Calculated properties

scalar-relativistic Hartree-Fock gives an isolated neutral Sr–Pd atom pair (lowest electronic state found, head-on collision, by centre-of-mass energy) (remark: not checked against measurements) a distance of closest approach (at 1 eV) of 2.081 Å, a distance of closest approach (at 3 eV) of 1.899 Å, a distance of closest approach (at 10 eV) of 1.649 Å, a distance of closest approach (at 30 eV) of 1.410 Å, a distance of closest approach (at 100 eV) of 1.142 Å and a distance of closest approach (at 300 eV) of 0.913 Å.
scalar-relativistic LDA gives an isolated neutral Pt–Hg atom pair (lowest electronic state found, head-on collision, by centre-of-mass energy) (remark: not checked against measurements) a distance of closest approach (at 300 eV) of 1.039 Å, a distance of closest approach (at 1000 eV) of 0.791 Å and a distance of closest approach (at 3000 eV) of 0.596 Å.
scalar-relativistic Hartree-Fock predicts that an isolated neutral V–W atom pair (lowest electronic state found, head-on collision, by centre-of-mass energy) (remark: not checked against measurements) has a distance of closest approach (at 300 eV) of 0.840 Å, a distance of closest approach (at 1000 eV) of 0.627 Å and a distance of closest approach (at 3000 eV) of 0.450 Å.
scalar-relativistic r2SCAN predicts that an isolated pair of neutral Mg and Nb atoms (lowest electronic state found, head-on collision, by centre-of-mass energy) (remark: not checked against measurements) has a distance of closest approach (at 1 eV) of 2.101 Å, a distance of closest approach (at 3 eV) of 1.896 Å, a distance of closest approach (at 10 eV) of 1.596 Å, a distance of closest approach (at 30 eV) of 1.299 Å, a distance of closest approach (at 100 eV) of 0.993 Å and a distance of closest approach (at 300 eV) of 0.720 Å.
scalar-relativistic ωB97M-V gives an isolated pair of neutral C and Na atoms (lowest electronic state found, head-on collision, by centre-of-mass energy) (remark: not checked against measurements) a distance of closest approach (at 1000 eV) of 0.2581 Å and a distance of closest approach (at 3000 eV) of 0.1402 Å.
scalar-relativistic PBE0 gives an isolated neutral Ar–As atom pair (lowest electronic state found, head-on collision, by centre-of-mass energy) (remark: not checked against measurements) a distance of closest approach (at 1 eV) of 2.507 Å, a distance of closest approach (at 3 eV) of 2.003 Å, a distance of closest approach (at 10 eV) of 1.606 Å, a distance of closest approach (at 30 eV) of 1.320 Å, a distance of closest approach (at 100 eV) of 1.022 Å and a distance of closest approach (at 300 eV) of 0.751 Å.
scalar-relativistic CCSD(T) gives an isolated neutral Br–Tc atom pair (lowest electronic state found, head-on collision, by centre-of-mass energy) (remark: not checked against measurements) a distance of closest approach (at 1 eV) of 1.847 Å, a distance of closest approach (at 3 eV) of 1.770 Å, a distance of closest approach (at 10 eV) of 1.613 Å, a distance of closest approach (at 30 eV) of 1.397 Å, a distance of closest approach (at 100 eV) of 1.133 Å and a distance of closest approach (at 300 eV) of 0.888 Å.
scalar-relativistic ωB97M-V gives an isolated neutral Xe–Hf atom pair (lowest electronic state found, head-on collision, by centre-of-mass energy) (remark: not checked against measurements) a distance of closest approach (at 300 eV) of 1.007 Å, a distance of closest approach (at 1000 eV) of 0.747 Å and a distance of closest approach (at 3000 eV) of 0.551 Å.
scalar-relativistic MP2 predicts that an isolated neutral S–W atom pair (lowest electronic state found, head-on collision, by centre-of-mass energy) (remark: not checked against measurements; lacks spin-orbit coupling, which matters here) has a distance of closest approach (at 3 eV) of 1.577 Å, a distance of closest approach (at 10 eV) of 1.465 Å, a distance of closest approach (at 30 eV) of 1.295 Å, a distance of closest approach (at 100 eV) of 1.043 Å and a distance of closest approach (at 300 eV) of 0.814 Å.
scalar-relativistic PBE0 gives an isolated neutral Cl–Se atom pair (lowest electronic state found, head-on collision, by centre-of-mass energy) (remark: not checked against measurements) a distance of closest approach (at 1000 eV) of 0.521 Å and a distance of closest approach (at 3000 eV) of 0.3461 Å.
scalar-relativistic PBE0 predicts that an isolated neutral Cs–Hf atom pair (lowest electronic state found, head-on collision, by centre-of-mass energy) (remark: not checked against measurements; lacks spin-orbit coupling, which matters here) has a distance of closest approach (at 1 eV) of 2.464 Å, a distance of closest approach (at 3 eV) of 2.217 Å, a distance of closest approach (at 10 eV) of 1.908 Å, a distance of closest approach (at 30 eV) of 1.613 Å and a distance of closest approach (at 100 eV) of 1.287 Å.
scalar-relativistic PBE0 gives an isolated pair of neutral Hf and Bi atoms (lowest electronic state found, head-on collision, by centre-of-mass energy) (remark: not checked against measurements; lacks spin-orbit coupling, which matters here) a distance of closest approach (at 1 eV) of 2.103 Å, a distance of closest approach (at 3 eV) of 2.017 Å, a distance of closest approach (at 10 eV) of 1.838 Å, a distance of closest approach (at 30 eV) of 1.595 Å and a distance of closest approach (at 100 eV) of 1.296 Å.
scalar-relativistic PBE0 predicts that an isolated neutral K–Kr atom pair (lowest electronic state found, head-on collision, by centre-of-mass energy) (remark: not checked against measurements) has a distance of closest approach (at 1 eV) of 2.516 Å, a distance of closest approach (at 3 eV) of 2.187 Å, a distance of closest approach (at 10 eV) of 1.819 Å, a distance of closest approach (at 30 eV) of 1.468 Å, a distance of closest approach (at 100 eV) of 1.089 Å and a distance of closest approach (at 300 eV) of 0.804 Å.
scalar-relativistic LDA predicts that an isolated neutral Ar–Bi atom pair (lowest electronic state found, head-on collision, by centre-of-mass energy) (remark: not checked against measurements; lacks spin-orbit coupling, which matters here) has a distance of closest approach (at 1 eV) of 2.552 Å, a distance of closest approach (at 3 eV) of 2.122 Å, a distance of closest approach (at 10 eV) of 1.785 Å, a distance of closest approach (at 30 eV) of 1.491 Å and a distance of closest approach (at 100 eV) of 1.167 Å.
scalar-relativistic MP2 gives an isolated neutral Ge–La atom pair (lowest electronic state found, head-on collision, by centre-of-mass energy) (remark: not checked against measurements; less sure, as one determinant describes the pair poorly) a distance of closest approach (at 10 eV) of 1.704 Å and a distance of closest approach (at 30 eV) of 1.473 Å.
scalar-relativistic LDA gives an isolated neutral Na–Ga atom pair (lowest electronic state found, head-on collision, by centre-of-mass energy) (remark: not checked against measurements) a distance of closest approach (at 1 eV) of 1.988 Å, a distance of closest approach (at 3 eV) of 1.754 Å, a distance of closest approach (at 10 eV) of 1.408 Å, a distance of closest approach (at 30 eV) of 1.127 Å, a distance of closest approach (at 100 eV) of 0.872 Å and a distance of closest approach (at 300 eV) of 0.654 Å.